1. cubic boron monoarsenide [F-43m], [110]–[001] shear strain: +2.25%: r2SCAN meta-GGA hole effective mass (harmonic mean over directions) 0.220 mₑ, total energy per atom referenced to zero strain 3.410 meV atom⁻¹, shearing stress 3.536 GPa
2. ordered Ta0.75Nb0.25N [C2], [010]–[100] shear strain: +1.12%: r2SCAN meta-GGA hole effective mass (harmonic mean over directions) 0.185 mₑ, total energy per atom referenced to zero strain 1.021 meV atom⁻¹, shearing stress 2.682 GPa